{"compound": "fcc Ir Σ11 (113)[1-10] symmetric tilt GB with F at the boundary", "system": "occupying Ir lattice sites, 2.72 solutes per nm²", "method": "DFT-r2SCAN", "minimum F-Ir internuclear distance [Å]": 2.05, "QTAIM (Bader) atomic charge of the F solute [e]": -0.65, "grain boundary expansion relative to the clean boundary, measured along the boundary normal [Å]": -0.03}